First-principles data

compound	space group	system	method	remark	result
monoclinic HfO2	P21/c	Al on Hf's site next to W on Hf's site, in its lowest form at each charge	HSE06 hybrid DFT	not checked against measurements	trace of the relaxation volume tensor for q = -1, E$_{F}$ at the VBM -7.4 Å^3; relaxation volume for q = -1, E$_{F}$ at the CBM -7.5 Å^3
alpha-quartz SiO$_{2}$	-	complex formed by a vacancy on the oxygen sublattice and germanium substituting for silicon, total spin moment of 0 μB in the 0 charge state and 1 μB in the -1 charge state	DD-r²SCAN + one-dimensional multiphonon theory with HSE06 coupling	the same atoms are lower as another defect; from an extrapolated curve; such values missed their lab check badly, and real capture can be far faster	electron-capture cross section of the 0 charge state at 300 K, direct multiphonon process 2.4e-15 cm²